pristine (110) surface of NiAl, reaction HfCp(NMe2)3 → Hf(C5H5)(NMe2)2* + NMe2* (HfCp(NMe2)3 = (cyclopentadienyl)tris(dimethylamido)hafnium), lateral cell area: 0.92 nm² by r2SCAN+rVV10 (remark: crowded by its periodic images; the saddle may be that of another motion) → d_TS(Hf–N) of the bond cleaved in the reaction 3.45 Å, lower bound on ν_imag of the transition state 81 cm-1